When Cu6Al6Si11P20Se4 in P1, triclinic is calculated with r2SCAN with the gap of HSE06, with independent particles, the largest principal refractive index at 1310 nm is 3.12.
We ran r2SCAN with the gap of HSE06, with independent particles on ScIn3S6 in R3, rhombohedral and found that its largest principal refractive index at 1310 nm is 2.77.
We ran r2SCAN with the gap of HSE06, with independent particles on Cu4Al4Si7P12Se4 in P-4, tetragonal and found that its largest principal refractive index at 1310 nm is 3.05.